First-principles data

Crystal, Symmetry, Functional, Formation enthalpy [eV atom⁻¹]
La3Rh7Cu2, R-3m, r2SCAN, -0.55
ordered K₀.₅Na₀.₅LaBr₄, "P2/m, monoclinic", r2SCAN+rVV10, -2.08
KCr(PO₄)F, "Pna2₁, orthorhombic", r2SCAN+U, -2.69
CaOsSi, "P4/nmm, tetragonal", r2SCAN, -0.54
MgCo₆Ge₆, "P6/mmm, hexagonal", r2SCAN, -0.08
Y4RuZn3, Pmmm, r2SCAN, -0.39
Ca₂Ag₇Al₃, "P2/m, monoclinic", r2SCAN, -0.25
RhPt₆Au, "C2/m, monoclinic", r2SCAN, 0.03
KRaEuWO₆, "F4̄3m, cubic", r2SCAN, -2.76
RbTlTiO₃, "Cmcm, orthorhombic", r2SCAN, -2.33
C₂₄H₁₆Cd₂N₁₈, "P1̄, triclinic", r2SCAN+rVV10, 0.14
Cs₂Ru₂OF₁₀, "P2/c, monoclinic", r2SCAN, -2.33
Ni2Zn13, P-1, r2SCAN, -0.08
YAc₃O₆, "R3̄, rhombohedral", r2SCAN, -3.65
Sr₂Y₂Sn₂O, "I4/mmm, tetragonal", r2SCAN, -1.58
τ-Co₂₁Al₂B₆, -, r2SCAN, -0.16
Zr₄CoPdP₂, "Pm, monoclinic", r2SCAN, -1.01
Ba₂Pd₄In₃Sb, "P4̄m2, tetragonal", r2SCAN, -0.72
Pt2Te3Se, C2/m, r2SCAN+rVV10, -0.41
EuPdAu4, R3m, r2SCAN, -0.55
Sc₈P₃Te₃Se, "R3̄m, rhombohedral", r2SCAN, -1.46
BaMgAgSn₂, "I4̄m2, tetragonal", r2SCAN, -0.52
RbGeI₂Br, "Cm, monoclinic", r2SCAN+rVV10, -0.96
MgMn₃O(PO₄)₃, "P2₁/m, monoclinic", r2SCAN+U, -2.42
SrPtBi₃, "Pmn2₁, orthorhombic", r2SCAN+rVV10, -0.48
Y₄InN₂S, "P6̄m2, hexagonal", r2SCAN, -1.64
CuSnAsS₄, "Imma, orthorhombic", r2SCAN, -0.31
Na₃Sc₃VO₈, "R3̄m, rhombohedral", r2SCAN+U, -3.04
Na₂CuRhF₈, "P1̄, triclinic", r2SCAN, -2.22
Cs₄NaCr₃Br₁₂, "Im3̄m, cubic", r2SCAN+U+rVV10, -1.54
RuRh₄In₅, "P4/mmm, tetragonal", r2SCAN, -0.43
MnIn₂SbSe₆, "C2/c, monoclinic", r2SCAN+rVV10, -0.53